When perovskite CaTiO3:Hf (3 Hf_Ti per 8 f.u.) (one quasi-random cell, stress-free, space group P1, pseudocubic axes a ≤ b ≤ c) is calculated with r²SCAN+rVV10 (remark: not checked against measurements; the cell is polar, so this may be a frozen ferroelectric's response; includes local shifts around the defects), the formal-charge ionic polarization is 5.9 μC cm⁻².
We ran LAK on r²SCAN geometries on an O atom (neighbours Zn at 1.94 Å (which has 4 O), Zn at 2.02 Å (4 O), In at 2.05 Å (5 O); 2.37 Å from the defect) at interstitial H (charge -1; as H on metal; nearest metals Zn at 1.6 Å, Zn at 1.9 Å, Zn at 2.1 Å, Zn at 2.3 Å and Zn at 3.0 Å) in amorphous In-Ga-Zn oxide (In:Ga:Zn = 2:1:3) (remark: such values missed their lab check; a learned potential made the glass; usually not the lowest form at this charge) and found that its C_Q(¹⁷O) is 3.57 MHz and its η (EFG) is 0.10.
When surface-bound CH3CH2CH2CH2 on silicon-terminated CoSi2(111) is calculated with r²SCAN+rVV10//rev-vdW-DF2 (remark: the same calculation in rev-vdW-DF2 missed its lab check), the formation energy (reference species: CH4(g), H2(g)) is 2.07 eV.
When H interstitial defect in a low-density amorphous InGaZnO4 network (4.75 g cm⁻³) (mean over sites) is calculated with r²SCAN + transition-state theory (remark: a learned potential made the glass; not checked against measurements; in r2SCAN it would probably ionise first at some sites), the common logarithm of the jump frequency in s⁻¹ for the lowest-barrier H migration step among metal cations, charge state -1, at 100 °C is 3.7, the common logarithm of the jump frequency in s⁻¹ for the lowest-barrier H migration step among metal cations, charge state -1, at 250 °C is 6.4 and the common logarithm of the jump frequency in s⁻¹ for the lowest-barrier H migration step among metal cations, charge state -1, at 400 °C is 7.9.
We ran ωB97M-V//ωB97X-D3(BJ) on gaseous AuBr⁺ (cation of: gold monobromide) and found that its ground-state multiplicity is 2.
When substitutional Mg on Si sites at the (112)[1-10] symmetric tilt grain boundary of C11b-MoSi2 (one solute atom per 0.82 nm²) is calculated with DFT (PBEsol) (remark: not checked against measurements), the Δ(2γ_int) per solute atom in the Rice-Wang model, solute at its most stable site on either fracture surface (negative = embrittling) is -0.42 eV.
We ran ωB97M-V//ωB97X-D3(BJ) on the gas-phase insertion reaction of SiH2 with SiH3CH3 giving CH3SiH2SiH3 and found that its Eckart transmission coefficient for the highest-energy transition state at 100 °C is 1, its Eckart transmission coefficient for the highest-energy transition state at 200 °C is 1, its Eckart transmission coefficient for the highest-energy transition state at 300 °C is 1 and its Eckart transmission coefficient for the highest-energy transition state at 400 °C is 1.
We ran r2SCAN meta-GGA on TaN (tantalum mononitride) in P-6m2, no. 187 (WC-type structure, in biaxial tension in (0001), equal strains in the plane, free along its normal) (remark: not checked against measurements; approximate; only a few wavevectors were tested) and found that its critical true stress σc (phonon instability occurs first) is 65.9 GPa and its critical biaxial engineering strain εc for the first instability is 15.2 %.
When the OH⁺ + MoCl + 2e⁻ fragmentation channel of gas-phase MoCl(OH) under electron impact is calculated with r²SCAN-D4//ωB97X-D3(BJ) (remark: not checked against measurements), the thermochemical threshold at 0 K is 17.00 eV.
When gaseous AlF3(CO) (name: carbonyltrifluoroaluminium) is calculated with ωB97M-V without VV10//ωB97X-D3(BJ), the net dipole moment is 3.30 D.
When P substituting for Al at the metastable form of the coincidence interface of RuAl(110) with O-terminated α-quartz SiO2(0001) (one solute atom per 1.26 nm², matched at 10:6 surface cells, rotated by 0°, SiO2 strained by 1.1% and -1%) is calculated with RPBE (remark: not checked against measurements; an idealized interface, with no sites tried inside the SiO2; the partner has distorted; the clean interface may be only metastable; the host has moments that may be an artifact; the interface was relaxed in a higher electronic state), the ΔE_seg for the lowest-energy segregation site, bulk RuAl substitutional reference (negative = attractive) is -0.51 eV.
We ran DLPNO-CCSD(T)/CBS//B3LYP-D4 plus ωB97M-V/SMD solvation on the aqueous oxidation of the Si-H bond of SiH(GeH3)F-H (a cluster model of SiGe) by H2O2 (3 further explicit waters, etchant at 1 mol/L, multistep oxidation) (remark: this method missed its lab check) and found that its reactant-complex free energy at 25 °C, referenced to the free reactants is 29.8 kJ mol⁻¹, its free energy of the adduct intermediate relative to the isolated reactants at 25 °C is 52.9 kJ mol⁻¹, its ΔG‡ of TS2 measured from the separated reactants at 25 °C (H–O formation with Si–H and O–O scission) is 108.2 kJ mol⁻¹ and its Gibbs energy ΔG of the post-reactive complex relative to the reactants at infinite separation (25 °C) is -431.5 kJ mol⁻¹.
When isopropoxodimethylaluminium adsorbed on TiN(111) terminated by a full O overlayer where the next N plane would sit, with one H per three O (0.93 nm² cell, gas at 10 Pa) is calculated with transition-state theory on optB88-vdW//r²SCAN+rVV10 (remark: not checked against measurements), the log10 of the equilibrium fractional coverage by the intact molecule at 250 °C, ignoring reactions is -6.9.
We ran HSE06-D3(BJ)//r²SCAN+rVV10 on the reaction P2(g) → P2* (adsorption of a growth species) on clean InP(110) (1.47 nm² cell) (remark: not checked against measurements) and found that its adsorption energy (negative if bound) is -1.33 eV.
When self-trapped holes (a peroxide at charge +2) in amorphous In-Ga oxide (In:Ga = 1:1) (on atoms within a few Å of an O site at the top of the valence band, originally bonded to In at 2.00 Å, In at 2.04 Å, Fermi level at the conduction band minimum, against the perfect film) is calculated with r2SCAN meta-GGA (remark: a learned potential made the glass; not checked against measurements, and a related check on crystals missed; one site in one model; includes a lasting rearrangement of the glass), the E_f (q = +2) is 2.48 eV.
When wurtzite-type AlN with magnesium substituted on 16.7% and germanium on 16.7% of the cation sites (stress-free, one quasi-random Al32Mg8Ge8N48 cell) is calculated with r²SCAN+rVV10 (remark: the same calculation in HSE06 missed its lab check), the calculated Eg (counting any defect levels) is 2.65 eV.